We ran r2SCAN on the (10-12) surface of Zr4CdN3 (P63/mmc) and found that its electron work function is 3.10 eV.
We ran PBEsol on PbPt2Sb (Pmmn) and found that its shear modulus G is 35 GPa and its elastic modulus is 96 GPa.